We ran rev-vdW-DF2 on NH3(ads) on C6H6-precovered Mo(110) with a C6H6 areal density of 1.7 × 10^14 cm⁻² (supercell area of 1.75 nm²) and found that its shortest N–Mo bond length between adsorbate and surface is 2.31 Å and its d(N–H) in the adsorbate is 1.03 Å.